{"formula": "Ni5GaSb3", "sg": "P-6m2, hexagonal", "xc": "r²SCAN", "magnetization M [μB/atom]": 0.00}
{"formula": "millerite (NiS)", "sg": "R3m", "case": "(02-21) surface, no spin", "xc": "GGA-PBE", "surface energy [J m-2]": 0.48}
{"formula": "MgNbN2(10-14) surface", "sg": "R-3m, rhombohedral", "xc": "r²SCAN", "r²SCAN barrier height E_b for dissociative chemisorption of gaseous H2 [eV]": 0.69, "energy barrier for H2 dissociation from the molecularly adsorbed state (r²SCAN) [eV]": 0.75, "DFT-r2SCAN transition-state energy for bond cleavage in H2 [eV]": 0.69, "E_ad (intact H2, r2SCAN) [eV]": -0.06, "E_FS(H2 dissociation, adjacent fragments, r²SCAN) [eV]": 0.25}
{"formula": "Y2HgO4", "sg": "P-3m1", "case": "Ca on Y's site", "xc": "the study of a defect (r²SCAN, against HSE06's band edges, with one trapped carrier's self-interaction removed)", "ΔE_f of the defect at midgap under optimal growth conditions for its formation [eV]": 1.13}